Relaxed structures from a DFT study of these cases:
- interstitial P in NbSi2 (P6222)
- a neutral Nb vacancy in NbSi2 (P6222)
- P trapped at a vacancy of Nb in NbSi2 (P6222)
- a neutral Si vacancy in NbSi2 (P6222)
- P trapped at a vacancy of Si in NbSi2 (P6222)
- P migration by the interstitial mechanism in NbSi2 (P6222); on the way P takes a site of Si and pushes that atom out

They can include metastable forms, forms that only their symmetry keeps from distorting, and reference structures, such as a clean host or a free molecule. Many lattices were held, and may come from another functional. Learned potentials proposed many of the starting structures, and made any amorphous part.

A supercell (54 Nb, 1 P and 108 Si atoms), relaxed in r2SCAN:
163
Lattice="0 0 13.1813 14.4181 0 0 -7.209 12.4864 0" pbc="T T T"
Si 1.652 0.57 0.799
Si 5.559 11.915 0.799
Si 5.972 0.663 1.097
Si 10.656 0.696 1.122
Nb 3.645 2.098 1.094
Nb 8.394 2.085 1.099
Nb 13.192 2.074 1.079
Si 1.263 3.505 1.094
Si 6.068 3.509 1.097
Si 10.853 3.517 1.078
Si -1.266 4.82 1.091
Si 3.547 4.826 1.099
Si 8.34 4.825 1.096
Nb -3.604 6.243 1.098
Nb 1.211 6.246 1.095
Nb 5.999 6.24 1.095
Si -1.13 7.661 1.096
Si 3.663 7.66 1.099
Si 8.476 7.666 1.091
Si -3.643 8.969 1.078
Si 1.142 8.977 1.097
Si 5.947 8.981 1.094
Nb -5.982 10.412 1.079
Nb -1.184 10.401 1.099
Nb 3.565 10.388 1.094
Si -3.445 11.79 1.122
Si 1.238 11.823 1.097
P 0.001 0.001 2.199
Nb 7.209 -0.001 3.297
Nb 12.008 0.025 3.315
Si 4.808 1.313 3.303
Si 9.59 1.328 3.316
Si 2.404 2.845 3.3
Si 7.2 2.851 3.299
Si 11.933 2.91 3.272
Nb -0.005 4.206 3.301
Nb 4.805 4.171 3.3
Nb 9.601 4.174 3.296
Si -2.411 5.503 3.298
Si 2.407 5.484 3.296
Si 7.204 5.476 3.298
Si 0.006 7.009 3.298
Si 4.803 7.002 3.296
Si 9.621 6.983 3.298
Nb -2.391 8.312 3.296
Nb 2.405 8.314 3.3
Nb 7.215 8.28 3.301
Si -4.724 9.576 3.272
Si 0.01 9.635 3.299
Si 4.806 9.64 3.3
Si -2.38 11.157 3.316
Si 2.402 11.173 3.303
Nb -4.798 12.461 3.315
Si -0.332 1.718 3.595
Si 7.542 10.768 3.596
Si 3.686 0.652 5.495
Si 8.465 0.658 5.499
Nb 1.225 2.083 5.526
Nb 6.006 2.079 5.495
Nb 10.807 2.083 5.498
Si -1.291 3.543 5.525
Si 3.55 3.508 5.493
Si 8.342 3.506 5.495
Si 1.275 4.822 5.498
Si 6.068 4.821 5.495
Si 10.862 4.826 5.496
Nb -1.203 6.244 5.496
Nb 3.605 6.243 5.491
Nb 8.413 6.242 5.496
Si -3.652 7.66 5.496
Si 1.142 7.665 5.495
Si 5.935 7.664 5.498
Si 8.5 8.942 5.525
Si -1.132 8.98 5.495
Si 3.66 8.977 5.493
Nb -3.597 10.402 5.498
Nb 1.204 10.407 5.495
Nb 5.985 10.403 5.526
Si -1.255 11.827 5.499
Si 3.524 11.834 5.495
Si 13.235 0.607 5.568
Si -6.024 11.879 5.568
Si 1.143 0.671 7.72
Si 5.948 0.656 7.689
Si 10.744 0.658 7.694
Nb -1.205 2.085 7.689
Nb 3.605 2.081 7.686
Nb 8.412 2.083 7.687
Si 1.266 3.519 7.698
Si 6.072 3.505 7.689
Si 10.871 3.508 7.692
Si -1.26 4.834 7.705
Si 3.545 4.822 7.69
Si 8.347 4.818 7.692
Nb -3.604 6.243 7.691
Nb 1.203 6.246 7.691
Nb 6.007 6.24 7.692
Si -1.138 7.667 7.692
Si 3.665 7.664 7.69
Si 8.47 7.652 7.705
Si -3.662 8.977 7.692
Si 1.138 8.981 7.689
Si 5.944 8.967 7.698
Nb -6.004 10.401 7.688
Nb -1.202 10.403 7.687
Nb 3.605 10.405 7.686
Si -3.534 11.828 7.694
Si 1.262 11.83 7.689
Si 6.067 11.814 7.72
Nb 2.409 -0.001 9.887
Nb 7.209 0 9.885
Nb 12.01 0 9.887
Si 0.011 1.325 9.856
Si 4.817 1.325 9.872
Si 9.606 1.317 9.884
Si 7.21 2.848 9.884
Si 2.416 2.856 9.878
Si 12.011 2.853 9.882
Nb 0.001 4.162 9.89
Nb 4.808 4.164 9.884
Nb 9.611 4.16 9.889
Si -2.405 5.479 9.887
Si 2.404 5.481 9.886
Si 7.21 5.476 9.887
Si 0 7.01 9.887
Si 4.805 7.005 9.886
Si 9.615 7.007 9.887
Nb -2.401 8.326 9.888
Nb 2.401 8.322 9.884
Nb 7.209 8.324 9.89
Si -4.801 9.633 9.882
Si 0 9.638 9.884
Si 4.794 9.63 9.878
Si -2.397 11.168 9.884
Si 2.393 11.161 9.871
Si 7.199 11.161 9.856
Si 13.3 0.722 12.007
Nb 6.018 10.384 12.05
Si -6.091 11.764 12.007
Si 3.714 0.654 12.051
Si 8.461 0.667 12.08
Nb 1.192 2.102 12.05
Nb 6.009 2.079 12.08
Nb 10.808 2.085 12.078
Si -1.277 3.518 12.082
Si 3.539 3.514 12.078
Si 8.344 3.509 12.081
Si 1.264 4.828 12.083
Si 6.068 4.821 12.081
Si 10.871 4.826 12.077
Nb -1.202 6.24 12.081
Nb 3.605 6.243 12.085
Nb 8.411 6.245 12.081
Si -3.662 7.66 12.077
Si 1.142 7.665 12.081
Si 5.945 7.658 12.083
Si -1.134 8.976 12.081
Si 3.67 8.971 12.078
Si 8.487 8.968 12.081
Nb -3.599 10.4 12.078
Nb 1.2 10.406 12.08
Si -1.251 11.819 12.08
Si 3.495 11.832 12.051

A supercell (54 Nb, 1 P and 108 Si atoms), relaxed in r2SCAN:
163
Lattice="0 0 13.1813 14.4181 0 0 -7.209 12.4864 0" pbc="T T T"
Si 1.137 0.64 1.115
Si 5.95 0.65 1.103
Si 10.75 0.656 1.099
Nb -1.198 2.081 1.096
Nb 3.607 2.074 1.103
Nb 8.411 2.079 1.097
Si 1.263 3.495 1.125
Si 6.077 3.503 1.106
Si 10.872 3.507 1.095
Si -1.273 4.821 1.1
Si 3.548 4.827 1.124
Si 8.35 4.817 1.096
Nb -3.606 6.244 1.094
Nb 1.199 6.247 1.091
Nb 6.006 6.243 1.094
Si -1.145 7.67 1.098
Si 3.669 7.682 1.105
Si 8.474 7.666 1.098
Si -3.668 8.977 1.102
Si 1.142 8.992 1.109
Si 5.948 8.985 1.099
Nb -1.201 10.402 1.101
Nb 3.607 10.408 1.099
Nb 8.41 10.4 1.104
Si -3.545 11.811 1.117
Si 1.266 11.829 1.101
Si 6.068 11.826 1.101
Nb 2.405 0.001 3.304
Nb 7.212 0 3.298
Nb 12.016 0.001 3.296
Si -0.006 1.316 3.3
Si 4.813 1.307 3.295
Si 9.61 1.313 3.292
Si 2.389 2.829 3.274
Si 7.215 2.844 3.294
Si 11.996 2.831 3.273
Nb -0.009 4.163 3.295
Nb 4.81 4.162 3.299
Nb 9.61 4.162 3.291
Si -2.413 5.48 3.288
Si 2.416 5.494 3.252
Si 7.219 5.488 3.28
Si -0.003 7.014 3.283
Si 4.821 7.023 3.284
Si 9.611 7.012 3.291
Nb -2.403 8.322 3.298
Nb 2.405 8.327 3.297
Nb 7.212 8.33 3.293
Si -4.804 9.638 3.297
Si -0.001 9.641 3.295
Si 4.809 9.646 3.295
Si -2.397 11.168 3.298
Si 2.405 11.173 3.295
Si 7.209 11.171 3.297
Si 3.529 3.442 5.425
Si -1.354 3.526 5.434
Si 1.286 4.895 5.388
Nb 3.594 6.265 5.448
Si 3.684 0.64 5.494
Si 8.477 0.653 5.49
Si 13.284 0.654 5.492
Nb 1.204 2.084 5.503
Nb 6.017 2.075 5.487
Nb 10.808 2.084 5.488
Si 8.36 3.496 5.488
Si 6.121 4.816 5.458
Si 10.847 4.838 5.488
Nb 8.412 6.244 5.486
Nb -1.215 6.257 5.479
Si -3.675 7.676 5.489
Si 1.121 7.688 5.486
Si 5.943 7.678 5.485
Si -1.147 8.993 5.486
Si 3.666 8.991 5.491
Si 8.47 8.986 5.49
Nb -3.602 10.406 5.49
Nb 1.203 10.403 5.489
Nb 6.008 10.412 5.497
Si -6.066 11.825 5.492
Si -1.256 11.822 5.49
Si 3.545 11.83 5.49
P 0.729 3.642 7.386
Si 4.042 4.756 7.399
Nb 1.154 6.219 7.647
Si 1.161 0.63 7.692
Si 5.972 0.645 7.675
Si 10.755 0.655 7.686
Nb -1.208 2.098 7.67
Nb 3.659 2.069 7.674
Nb 8.429 2.077 7.689
Si 6.158 3.469 7.713
Si 10.849 3.5 7.685
Si 8.373 4.825 7.686
Si -1.372 4.875 7.695
Nb 6.049 6.26 7.682
Nb 10.786 6.252 7.688
Si -1.166 7.681 7.67
Si 3.663 7.663 7.679
Si 8.47 7.672 7.687
Si -3.675 8.987 7.687
Si 1.134 8.981 7.682
Si 5.948 8.988 7.689
Nb -1.196 10.403 7.689
Nb 3.616 10.409 7.682
Nb 8.402 10.404 7.687
Si -3.535 11.822 7.685
Si 1.277 11.824 7.686
Si 6.069 11.834 7.69
Si 2.374 4.098 8.746
Si 4.89 1.248 9.875
Si 0.003 1.309 9.899
Si 9.623 1.308 9.889
Si 7.231 2.835 9.906
Si 12.017 2.841 9.889
Nb 4.822 4.146 9.913
Nb -0.015 4.175 9.895
Nb 9.614 4.16 9.886
Si -2.427 5.492 9.901
Si 7.213 5.475 9.894
Si 4.808 7.007 9.888
Si 9.603 7.014 9.891
Si -0.062 7.055 9.864
Nb -2.412 8.331 9.885
Nb 7.208 8.334 9.89
Nb 2.397 8.36 9.887
Si -4.809 9.635 9.89
Si 4.807 9.646 9.885
Si -0.006 9.656 9.89
Si -2.389 11.141 9.891
Si 2.412 11.166 9.887
Si 7.207 11.161 9.889
Nb -4.793 12.425 9.902
Nb 0.018 12.469 9.888
Nb 4.81 12.477 9.889
Si 2.135 5.845 10.146
Si 2.72 2.43 10.184
Si 3.698 0.613 12.124
Si 8.481 0.655 12.086
Si 13.271 0.651 12.086
Nb 1.179 2.068 12.131
Nb 6.017 2.077 12.093
Nb 10.817 2.082 12.085
Si -1.279 3.508 12.083
Si 8.358 3.501 12.088
Si 1.219 4.773 12.137
Si 6.092 4.813 12.088
Si 10.87 4.819 12.086
Nb -1.206 6.244 12.085
Nb 3.632 6.242 12.119
Nb 8.411 6.24 12.086
Si -3.671 7.667 12.085
Si 1.112 7.701 12.107
Si 5.953 7.67 12.082
Si -1.151 8.985 12.087
Si 3.675 8.981 12.087
Si 8.471 8.981 12.087
Nb -3.599 10.4 12.091
Nb 1.199 10.407 12.087
Nb 6.006 10.404 12.082
Si -6.08 11.823 12.096
Si -1.246 11.819 12.089
Si 3.545 11.828 12.084
Si 3.583 3.543 12.151

A supercell (53 Nb, 1 P and 108 Si atoms), relaxed in r2SCAN:
162
Lattice="0 0 13.1813 14.4181 0 0 -7.209 12.4864 0" pbc="T T T"
Si 1.181 0.584 1.104
Si 5.917 0.65 1.089
Si 10.753 0.659 1.095
Nb -1.189 2.079 1.088
Nb 3.554 2.075 1.149
Nb 8.406 2.081 1.101
Si 1.228 3.535 1.071
Si 6.071 3.506 1.102
Si 10.882 3.504 1.095
Si -1.271 4.825 1.091
Si 3.529 4.835 1.1
Si 8.348 4.819 1.097
Nb 6.004 6.244 1.098
Nb 10.808 6.238 1.097
Nb 1.195 6.259 1.089
Si -1.149 7.668 1.092
Si 3.664 7.676 1.094
Si 8.472 7.662 1.102
Si -3.678 8.981 1.097
Si 1.124 8.991 1.097
Si 5.947 8.984 1.094
Nb -1.225 10.407 1.103
Nb 3.597 10.407 1.094
Nb 8.403 10.392 1.063
Si -3.675 11.79 1.127
Si 1.255 11.829 1.093
Si 6.054 11.814 1.087
P 2.389 0.84 3.291
Si 4.886 1.348 3.279
Si 9.614 1.312 3.295
Si -0.083 1.357 3.31
Si 7.203 2.854 3.298
Si 12.02 2.856 3.291
Si 2.403 3.146 3.295
Nb -0.004 4.2 3.295
Nb 4.81 4.197 3.296
Nb 9.612 4.161 3.295
Si -2.407 5.492 3.295
Si 7.215 5.492 3.294
Si 2.403 5.613 3.295
Si -0.008 7.027 3.292
Si 4.814 7.025 3.297
Si 9.612 7.029 3.294
Nb -2.401 8.317 3.291
Nb 7.209 8.316 3.3
Nb 2.404 8.357 3.295
Si -4.805 9.663 3.295
Si -0.02 9.659 3.301
Si 4.827 9.658 3.288
Si -2.44 11.162 3.315
Si 2.403 11.178 3.295
Si 7.247 11.153 3.275
Nb -0.015 12.483 3.293
Nb 4.823 12.48 3.297
Nb 1.252 2.076 5.441
Si 3.621 0.584 5.482
Si 8.471 0.659 5.493
Si 13.305 0.652 5.5
Nb 5.996 2.078 5.498
Nb 10.819 2.081 5.487
Si -1.263 3.505 5.487
Si 3.579 3.533 5.517
Si 8.346 3.502 5.493
Si 1.275 4.836 5.49
Si 6.077 4.826 5.497
Si 10.874 4.819 5.492
Nb -1.197 6.244 5.491
Nb 8.417 6.239 5.492
Nb 3.612 6.259 5.499
Si -3.664 7.662 5.488
Si 1.145 7.676 5.495
Si 5.957 7.667 5.497
Si -1.141 8.986 5.494
Si 3.68 8.991 5.492
Si 8.484 8.982 5.492
Nb -3.594 10.392 5.526
Nb 1.211 10.407 5.494
Nb 6.032 10.408 5.485
Si -5.933 11.79 5.46
Si -1.241 11.812 5.503
Si 3.555 11.828 5.496
Si 1.141 0.65 7.668
Si 5.936 0.655 7.694
Si 10.757 0.662 7.686
Nb -1.196 2.078 7.682
Nb 3.61 2.076 7.681
Nb 8.406 2.08 7.686
Si 1.27 3.492 7.677
Si 6.069 3.502 7.694
Si 10.88 3.502 7.687
Si -1.258 4.819 7.686
Si 3.544 4.827 7.695
Si 8.349 4.818 7.692
Nb -3.601 6.239 7.687
Nb 1.201 6.24 7.687
Nb 6.01 6.244 7.692
Si -1.137 7.664 7.69
Si 3.672 7.673 7.692
Si 8.474 7.661 7.689
Si -3.666 8.975 7.697
Si 1.142 8.983 7.69
Si 5.951 8.987 7.688
Nb -1.193 10.401 7.7
Nb 3.613 10.41 7.688
Nb 8.409 10.398 7.696
Si -3.538 11.814 7.715
Si 1.268 11.829 7.691
Si 6.086 11.826 7.686
Nb 2.404 0.003 9.886
Si 0.009 1.315 9.879
Si 4.798 1.315 9.892
Si 9.613 1.317 9.885
Si 2.403 2.841 9.885
Si 7.207 2.845 9.888
Si 12.018 2.845 9.882
Nb 0.005 4.158 9.882
Nb 4.803 4.158 9.889
Nb 9.613 4.157 9.886
Si -2.401 5.472 9.883
Si 2.404 5.472 9.885
Si 7.209 5.472 9.887
Si 0.002 7.008 9.884
Si 4.804 7.008 9.887
Si 9.612 7.005 9.886
Nb -2.401 8.32 9.885
Nb 2.404 8.323 9.885
Nb 7.208 8.32 9.886
Si -4.805 9.634 9.885
Si 0.003 9.635 9.889
Si 4.804 9.635 9.882
Si -2.406 11.172 9.886
Si 2.403 11.167 9.886
Si 7.213 11.173 9.885
Nb 0.001 12.484 9.889
Nb 4.806 12.484 9.881
Si 3.665 0.651 12.103
Si 8.467 0.664 12.084
Si 13.287 0.655 12.075
Nb 1.198 2.076 12.089
Nb 6.004 2.078 12.087
Nb 10.819 2.08 12.084
Si -1.26 3.502 12.076
Si 3.539 3.491 12.093
Si 8.347 3.501 12.083
Si 1.262 4.829 12.074
Si 6.063 4.819 12.084
Si 10.874 4.82 12.078
Nb -1.202 6.244 12.078
Nb 3.606 6.239 12.082
Nb 8.408 6.239 12.083
Si -3.665 7.66 12.081
Si 1.137 7.673 12.077
Si 5.945 7.664 12.081
Si -1.146 8.988 12.083
Si 3.663 8.983 12.079
Si 8.471 8.975 12.073
Nb -3.602 10.397 12.073
Nb 1.194 10.41 12.082
Nb 6 10.402 12.07
Si -6.071 11.812 12.055
Si -1.276 11.826 12.085
Si 3.541 11.829 12.078

A supercell (53 Nb, 1 P and 108 Si atoms), relaxed in r2SCAN:
162
Lattice="0 0 13.1813 14.4181 0 0 -7.209 12.4864 0" pbc="T T T"
Si 0.987 0.67 0.956
Si -3.387 11.815 0.955
Si 5.981 0.68 1.093
Si 10.749 0.658 1.099
Nb 3.596 2.058 1.103
Nb 8.416 2.084 1.098
Nb 13.215 2.076 1.105
Si 1.263 3.5 1.095
Si 6.065 3.502 1.098
Si 10.876 3.507 1.098
Si -1.26 4.823 1.096
Si 3.545 4.82 1.102
Si 8.35 4.82 1.097
Nb -3.606 6.244 1.097
Nb 1.205 6.242 1.098
Nb 6.008 6.243 1.1
Si -1.142 7.662 1.097
Si 3.666 7.666 1.097
Si 8.471 7.666 1.102
Si -3.664 8.985 1.094
Si 1.141 8.979 1.098
Si 5.952 8.984 1.098
Nb -5.997 10.428 1.103
Nb -1.198 10.41 1.105
Nb 3.601 10.402 1.099
Si 1.267 11.828 1.098
Si 6.036 11.806 1.093
P 2.407 -0.001 2.541
Nb 7.21 0.003 3.302
Si 4.825 1.321 3.312
Si 9.613 1.313 3.298
Si 7.197 2.842 3.295
Si 12.022 2.843 3.304
Si 2.418 2.927 3.325
Nb 0 4.177 3.293
Nb 4.811 4.176 3.302
Nb 9.611 4.157 3.296
Si -2.4 5.479 3.293
Si 2.405 5.483 3.298
Si 7.208 5.481 3.296
Si -0.001 7.007 3.293
Si 4.809 7.005 3.296
Si 9.612 7.003 3.297
Nb -2.401 8.309 3.293
Nb 2.405 8.329 3.296
Nb 7.205 8.31 3.302
Si -4.819 9.559 3.325
Si -0.005 9.643 3.303
Si 4.82 9.644 3.294
Si 2.403 11.173 3.298
Si 7.192 11.165 3.311
Nb 4.806 12.483 3.302
Si -0.034 1.315 3.354
Si -2.365 11.171 3.354
Si 3.523 0.641 5.401
Si -5.924 11.846 5.4
Si 8.47 0.658 5.499
Si 13.264 0.658 5.512
Nb 1.197 2.099 5.508
Nb 6.003 2.084 5.498
Nb 10.806 2.083 5.495
Si -1.26 3.502 5.492
Si 3.555 3.503 5.503
Si 8.342 3.502 5.494
Si 1.266 4.828 5.489
Si 6.066 4.825 5.499
Si 10.87 4.821 5.494
Nb -1.201 6.243 5.487
Nb 3.608 6.249 5.494
Nb 8.409 6.237 5.494
Si -3.668 7.658 5.489
Si 1.147 7.665 5.494
Si 5.951 7.661 5.499
Si -1.142 8.984 5.492
Si 3.674 8.984 5.494
Si 8.461 8.983 5.503
Nb -3.598 10.387 5.507
Nb 1.21 10.403 5.496
Nb 6.014 10.402 5.497
Si -1.247 11.828 5.512
Si 3.546 11.828 5.499
Si 1.137 0.64 7.662
Si 5.933 0.657 7.685
Si 10.748 0.66 7.69
Nb 3.613 2.078 7.678
Nb 8.405 2.08 7.69
Nb 13.212 2.085 7.692
Si 1.265 3.503 7.687
Si 6.068 3.502 7.693
Si 10.876 3.507 7.69
Si -1.262 4.824 7.689
Si 3.544 4.823 7.688
Si 8.349 4.819 7.691
Nb -3.602 6.242 7.69
Nb 1.201 6.244 7.69
Nb 6.008 6.243 7.696
Si -1.139 7.662 7.689
Si 3.668 7.667 7.692
Si 8.473 7.663 7.688
Si -3.667 8.983 7.687
Si 1.141 8.979 7.69
Si 5.949 8.984 7.692
Nb -1.196 10.401 7.692
Nb 3.611 10.406 7.69
Nb 8.403 10.408 7.677
Si -3.539 11.845 7.662
Si 1.268 11.826 7.69
Si 6.083 11.829 7.685
Nb 2.404 0 9.873
Nb 7.213 0.001 9.881
Si 0.008 1.31 9.865
Si 4.811 1.32 9.876
Si 9.615 1.319 9.886
Si 2.409 2.849 9.865
Si 12.014 2.85 9.887
Si 7.211 2.851 9.886
Nb 0.001 4.16 9.883
Nb 4.806 4.164 9.888
Nb 9.612 4.164 9.889
Si -2.401 5.477 9.886
Si 2.405 5.477 9.886
Si 7.212 5.477 9.889
Si -0.001 7.009 9.886
Si 4.805 7.009 9.889
Si 9.612 7.009 9.886
Nb -2.403 8.326 9.883
Nb 2.404 8.322 9.889
Nb 7.21 8.322 9.888
Si -4.811 9.637 9.865
Si 0.003 9.636 9.887
Si 4.806 9.635 9.886
Si -2.41 11.176 9.865
Si 2.402 11.167 9.886
Si 7.206 11.166 9.875
Nb 4.803 12.485 9.881
Si 3.652 0.684 12.045
Nb 1.201 2.091 12.05
Nb -3.603 10.395 12.049
Si -6.054 11.801 12.045
Si 8.474 0.661 12.081
Si 13.266 0.664 12.066
Nb 6.013 2.081 12.076
Nb 10.818 2.08 12.084
Si -1.26 3.503 12.083
Si 3.543 3.5 12.085
Si 8.351 3.505 12.084
Si 1.262 4.825 12.08
Si 6.068 4.82 12.085
Si 10.876 4.82 12.082
Nb -1.201 6.243 12.081
Nb 3.607 6.239 12.085
Nb 8.41 6.247 12.085
Si -3.664 7.661 12.079
Si 1.14 7.666 12.082
Si 5.949 7.666 12.086
Si -1.141 8.983 12.082
Si 3.666 8.981 12.084
Si 8.473 8.986 12.085
Nb 1.198 10.406 12.084
Nb 6.003 10.405 12.076
Si -1.249 11.822 12.066
Si 3.543 11.825 12.081

A supercell (53 Nb, 1 P and 108 Si atoms), relaxed in r2SCAN:
162
Lattice="0 0 13.1813 14.4181 0 0 -7.209 12.4864 0" pbc="T T T"
P 1.24 0.711 1.069
Si 5.94 0.677 1.093
Si 10.758 0.66 1.097
Nb -1.156 2.07 1.097
Nb 3.558 2.083 1.059
Nb 8.41 2.076 1.1
Si 6.067 3.505 1.096
Si 10.889 3.494 1.096
Si 1.274 3.562 1.093
Si -1.256 4.817 1.093
Si 3.55 4.828 1.1
Si 8.349 4.808 1.095
Nb 6.014 6.245 1.097
Nb 10.819 6.224 1.089
Nb 1.211 6.257 1.097
Si -1.132 7.664 1.091
Si 3.67 7.671 1.095
Si 8.488 7.654 1.103
Si -3.633 8.946 1.076
Si 1.14 8.986 1.093
Si 5.949 8.978 1.1
Nb -5.941 10.446 1.146
Nb -1.213 10.414 1.092
Nb 3.61 10.408 1.102
Si 1.256 11.827 1.098
Si 6.054 11.807 1.083
Si -3.555 11.86 1.11
Nb 7.172 0.008 3.298
Nb 12.055 0.009 3.291
Si 9.612 1.312 3.295
Si 0.052 1.351 3.329
Si 4.733 1.351 3.268
Si 7.185 2.833 3.29
Si 12.034 2.833 3.292
Si 2.41 2.887 3.31
Nb 9.612 4.131 3.296
Nb 0.001 4.17 3.292
Nb 4.804 4.175 3.299
Si -2.393 5.462 3.295
Si 2.405 5.476 3.296
Si 7.2 5.465 3.298
Si 9.614 6.882 3.296
Si 0.006 6.99 3.297
Si 4.806 6.996 3.294
Nb -2.393 8.268 3.299
Nb 2.408 8.328 3.295
Nb 7.209 8.286 3.293
Si -4.801 9.341 3.296
Si 0.003 9.616 3.291
Si 4.819 9.63 3.295
Si -2.291 11.066 3.339
Si 7.169 11.145 3.277
Si 2.405 11.176 3.295
Si -4.73 11.705 3.32
Nb -3.651 10.402 5.45
Si 3.528 0.701 5.464
Si 8.461 0.659 5.492
Si 13.271 0.683 5.504
Nb 1.203 2.105 5.532
Nb 5.971 2.074 5.479
Nb 10.809 2.078 5.489
Si -1.261 3.502 5.496
Si 3.537 3.519 5.503
Si 8.332 3.493 5.493
Si 1.261 4.829 5.493
Si 6.059 4.818 5.498
Si 10.872 4.807 5.497
Nb -1.202 6.24 5.495
Nb 8.404 6.224 5.5
Nb 3.602 6.255 5.495
Si -3.676 7.645 5.492
Si 1.145 7.669 5.494
Si 5.945 7.664 5.498
Si 8.443 8.948 5.515
Si -1.135 8.974 5.491
Si 3.675 8.989 5.493
Nb 1.196 10.408 5.486
Nb 6.034 10.418 5.486
Si -1.289 11.827 5.51
Si 3.548 11.828 5.488
Si -6.012 11.894 5.486
Si 1.138 0.679 7.715
Si 5.927 0.664 7.687
Si 10.745 0.659 7.689
Nb 3.604 2.091 7.7
Nb 8.399 2.075 7.687
Nb 13.209 2.084 7.701
Si 1.264 3.519 7.7
Si 6.062 3.499 7.687
Si 10.873 3.501 7.69
Si -1.264 4.822 7.693
Si 3.542 4.832 7.694
Si 8.343 4.811 7.694
Nb -3.604 6.243 7.689
Nb 6.006 6.243 7.693
Nb 1.199 6.25 7.69
Si -1.145 7.667 7.689
Si 3.669 7.672 7.693
Si 8.471 7.657 7.696
Si -3.672 8.988 7.682
Si 1.137 8.987 7.687
Si 5.951 8.987 7.69
Nb -6.005 10.41 7.678
Nb -1.205 10.408 7.686
Nb 3.612 10.411 7.684
Si -3.543 11.835 7.673
Si 1.259 11.824 7.686
Si 6.082 11.834 7.687
Nb 2.404 -0.001 9.886
Nb 7.205 0.001 9.883
Nb 12.016 0.002 9.885
Si 0.006 1.323 9.888
Si 4.803 1.317 9.885
Si 9.61 1.319 9.885
Si 7.209 2.849 9.885
Si 2.4 2.852 9.893
Si 12.011 2.853 9.889
Nb -0.004 4.165 9.889
Nb 4.804 4.165 9.888
Nb 9.61 4.162 9.887
Si -2.406 5.478 9.886
Si 2.403 5.484 9.886
Si 7.21 5.478 9.888
Si -0.002 7.015 9.885
Si 4.807 7.016 9.887
Si 9.611 7.012 9.887
Nb -2.407 8.327 9.885
Nb 2.403 8.332 9.886
Nb 7.214 8.328 9.89
Si -4.806 9.64 9.885
Si -0.002 9.642 9.884
Si 4.809 9.641 9.885
Si -2.413 11.169 9.881
Si 2.401 11.169 9.884
Si 7.213 11.168 9.876
Si 3.68 0.665 12.054
Si 8.472 0.66 12.08
Si 13.272 0.661 12.073
Nb 1.193 2.082 12.103
Nb 6.008 2.085 12.078
Nb 10.819 2.076 12.083
Si -1.263 3.503 12.087
Si 3.541 3.514 12.082
Si 8.348 3.5 12.082
Si 1.259 4.836 12.075
Si 6.068 4.821 12.082
Si 10.876 4.814 12.077
Nb -1.202 6.242 12.079
Nb 3.607 6.247 12.083
Nb 8.409 6.247 12.085
Si -3.663 7.656 12.075
Si 1.14 7.669 12.076
Si 5.952 7.668 12.082
Si -1.143 8.985 12.079
Si 3.671 8.988 12.083
Si 8.477 8.994 12.103
Nb -3.606 10.409 12.088
Nb 1.196 10.409 12.083
Nb 6.016 10.411 12.084
Si -6.071 11.815 12.061
Si -1.272 11.83 12.078
Si 3.543 11.826 12.082
